Simulation summary

compound & space group & case & method & remark & energy difference ΔE with respect to the Pm arrangement having 35% dissimilar-atom pairs [meV atom⁻¹] \\
\hline
monoclinic W$_4$S$_5$Se$_3$ & Pm, monoclinic & Pm order with 55% unlike pairs & HSE06 & doubtful: it includes the strain energy of another functional's geometry & -7.680 \\